HSE06 run on a-Si4N2O5, Te(Si) defect, mean over sites (remark: this method missed its lab check in oxides; a learned potential made the glass; HSE06 spreads holes too much in silica) finished: vertical CTL (+2 → +1) vs. VBM = 1.59 eV, vertical (Franck–Condon) +2 → +1 transition level below the CBM = 3.92 eV, vertical CTL (-1 → 0) vs. VBM = 2.14 eV, vertical (Franck–Condon) -1 → 0 transition level below the CBM = 3.31 eV
HSE06 run on a-HfO2, Ru(i) defect, mean over sites (remark: this method missed its lab check; a learned potential made the glass) finished: vertical CTL (+1 → 0) vs. VBM = 4.82 eV, vertical (Franck–Condon) +1 → 0 transition level below the CBM = 0.81 eV, vertical CTL (0 → +1) vs. VBM = 2.31 eV, vertical (Franck–Condon) 0 → +1 transition level below the CBM = 3.30 eV
HSE06 run on a-Al2O3, In(Al) defect, mean over sites (remark: this method missed its lab check; a learned potential made the glass; only 1 of 6 sites gave a value) finished: vertical CTL (+1 → 0) vs. VBM = 2.08 eV, vertical (Franck–Condon) +1 → 0 transition level below the CBM = 3.23 eV
HSE06 run on a-Si3N4, Nb(Si) defect, mean over sites (remark: this method missed its lab check in oxides; a learned potential made the glass) finished: vertical CTL (-1 → 0) vs. VBM = 1.50 eV, vertical (Franck–Condon) -1 → 0 transition level below the CBM = 2.72 eV